First-principles data

Calculations on cubic Ni₃TaSe₄ in P-43m, No. 215 with r2SCAN yield a ħω_p (intraband, unscreened) of 1.29 eV, a lowest plasmon frequency of 19.21 eV, a solar absorptance αs (opaque) of 69 %, a luminous transmittance T_lum for a 10 nm thin film of 68 % and an absorptive part ε2 of the interband dielectric function averaged from 800 to 2500 nm of 12.
Calculations on BaMgSb2 in I4/mmm with r2SCAN+rVV10 yield a DOS at the Fermi level of 0.16 per eV per atom.